First-principles data

[r2SCAN] Cu2Al3 (space group #164), C at a vacancy of Cu near Cu on Al's site, replacing one 1a Al atom (remark: may depend on the cell's size): distance from the C defect atom to the nearest Cu site of the perfect lattice = 0.92 Å